Calculated properties

Y$_8$IrZn$_2$ (space group C2/m), 193Ir nuclear gamma resonance (NGR) spectrum; r2SCAN meta-GGA; quadrupole splitting ΔE$_Q$ of Ir -1.40 mm/s; iridium electric field gradient (V$_{zz}$) -8.63 ×10²¹ V/m²; electric field gradient asymmetry η at the iridium nucleus 0.59